DFT results

Crystal  Space group  System  Method  Remark  Top optical phonon [cm-1]
ZrRh₃  Pm3̄m, no. 221  constrained to the TiRh₃ lattice  PET-OMAD-S (machine-learned potential)  without LO-TO splitting  268
BaAuO₂  C2/m, no. 12  -  PET-OMAD-S (machine-learned potential)  without LO-TO splitting  574